Computed values

According to ωB97X-D3(BJ), the first-order saddle point on the gas-phase protolysis pathway from SiBr₄ + CH₃C(O)OH to SiBr₃OC(CH₃)(O) + HBr (reaction path with spin multiplicity 1) has a forming H–Br bond length of 1.77 angstrom and a Mayer bond order between the bond-forming H and Br atoms of 0.47.
According to ωB97X-D3(BJ), the first-order saddle point on the gas-phase protolysis pathway from MoO₂Br₂ + CH₃SH to MoO₂(CH₃S)Br + HBr (reaction path with spin multiplicity 1) has a forming H–Br bond length of 1.56 angstrom and a Mayer bond order between the bond-forming H and Br atoms of 0.65.